{"compound": "clean Ru(0001)", "system": "HfCl4 adsorbed on a full inhibitor layer of 2,2,6,6-tetramethyl-3,5-heptanedione (enol) (bound by Hthd → C11H19O2* + ½ H2; 1.9 per nm²), less one molecule per cell,, supercell area of 1.57 nm²", "method": "r2SCAN+rVV10", "shortest distance from the molecule's Cl to the surface's Ru [Å]": 2.47, "shortest distance from the molecule's Hf to the surface's Ru [Å]": 2.57, "height of the precursor's Hf above the undisturbed layer's top heavy atom [Å]": -2.5, "net Bader charge of the adsorbed molecule [e]": -0.40}